First-principles data

* theta-Al2O3, Vac_{Al} center, charge 0, spin 3/2, on the Al site with 4 O at a mean 1.77 Å, about C2 symmetry, nucleus: Al with 4 O at 1.75 to 1.79 Å, 3.4 Å from the atom with the most spin, mean of 2 alike: DD-PBE0 on HSE06 geometries (remark: the ground state is unsure) ²⁷Al quadrupolar coupling constant -7.68 MHz, integrated spin magnetization in the atom's Voronoi volume -0.004 electrons
* wurtzite AlN [P6_3mc], Vac_{Al}–B_{Al} pair, charge 0, spin 3/2, about C1 symmetry, nucleus: Al with 4 N at 1.87 to 1.93 Å, 1.93 Å from the atom with the most spin: DD-PBE0 on HSE06 geometries ²⁷Al quadrupolar coupling constant 4.56 MHz, integrated spin magnetization in the atom's Voronoi volume -0.002 electrons